Computed values

Q: What does GGA-PBEsol give for the V-Co-Os compound V4CoOs3 in Im-3m, #229?
A: The Debye temperature from elastic constants is 413.1 K and the highest Gamma-point phonon wavenumber of the calculated cell is 290.3 cm-1.

Task: estimate the GGA-PBEsol result for the Y-Rh-Pd compound Y6Rh5Pd in Cmmm, #65.
Answer: Debye temperature from elastic constants 258.5 K

Q: What does GGA-PBEsol give for the Hf-Zn-Ga compound Hf2Zn2Ga in Cmmm, #65?
A: The Debye temperature from elastic constants is 329.2 K.

Q: What does HSE06 hybrid DFT give for Li2Cd2In2Te5Se in P1, #1?
A: The Debye temperature from elastic constants is 169.5 K.